Simulation summary

formula & space group & functional & heat of formation [eV atom⁻¹] \\
\hline
Ca2N & R-3m & DFT-r2SCAN & -0.91 \\